- W3S14 (0001) surface (P3), against: water: r²SCAN+rVV10 IE (semilocal DFT) 5.80 eV, semi-local DFT electron affinity (EA) 3.74 eV
- Ac3AgS2 (Cmcm): r²SCAN+rVV10 E_form -1.61 eV per atom
- PdS2 (C2/c): HSE theoretical minimum direct band gap 1.43 eV
- RbGaO2 (I-42d), point defect Zn_Ga: derived from HSE06, and from the study of a defect (r²SCAN, against HSE06's band edges, with one trapped carrier's self-interaction removed) depth of the dopant acceptor level from the nearest band edge 1.91 eV
- ordered AgIn0.5Ga0.5Te2 (I-4): HSE06+D3 magnetic moment per atom 0.00 Bohr magnetons per atom
- TiFeSb (F-43m), compare: mixture: GGA-PBEsol volume V from the PBE functional revised for solids (PBEsol) 16.87 Å³/atom, E_form at the PBEsol level -0.399 eV per atom, largest magnetic moment on any atom in GGA-PBEsol 0.95 μB
- Ba4CaHg2Si2 (I4/mcm): r²SCAN+rVV10 average volume per atom 34.5 Å³/atom
- AcN2 (10-1) surface (C2/c): r²SCAN r2SCAN E_ads(H2, molecular) -0.15 eV
- AcAl3 (110) surface (Cmcm): r²SCAN surface energy γ 1.02 J/m^2
- ordered Cs0.25K0.25Na0.5Li3SiO4 (I4/m): r²SCAN theoretical bandgap 5.73 eV
- V6TcRh (I4/mmm): r²SCAN magnetic moment per atom 0.00 Bohr magnetons per atom
- α-PbBiVO5: r²SCAN average volume per atom 16.2 Å³/atom